DFT results

H2NaO4S2 (C2), Te-on-S substitution (3-fold site), substitution level 1/8; r2SCAN meta-GGA (remark: doubtful); lattice constant b: 6.411 Å
Mg5Ni2Sr (C2/m); r2SCAN meta-GGA (remark: doubtful: two programs disagree under PBEsol); lattice constant b: 10.21 Å